Computed values

- ordered Ge₀.₂₅Si₀.₇₅ in P-4m2, tetragonal, Si vacancy migration, path: the easiest that leads in all three directions: r2SCAN on a learned potential's paths migration barrier in all three directions by its own sites alone 2.14 eV
- ordered Ge₀.₇₅Si₀.₂₅ in P-4m2, tetragonal, Ge vacancy migration, path: the easiest that leads in all three directions: r2SCAN on a learned potential's paths migration barrier in all three directions by its own sites alone 2.42 eV